According to HSE06 on r2SCAN+rVV10 geometries, zinc-blende-type Zn0.67Mg0.33O alloyed with Be at a cation fraction of 16.7% (zero stress, one Zn24Mg16Be8O48 special quasirandom structure (SQS)) (remark: not checked against measurements) has an energy relative to the wurtzite phase of 30.3 meV per formula unit.
At the HSE06 on r2SCAN+rVV10 geometries level, Li/Ga co-substituted ZnO in the layered hexagonal phase, kept flat, with cation-site fractions of 8.33% and 8.33%, respectively (zero stress, one Zn40Li4Ga4O48 special quasirandom structure (SQS)) (remark: not checked against measurements) shows an energy relative to the wurtzite phase of 92.6 meV per formula unit.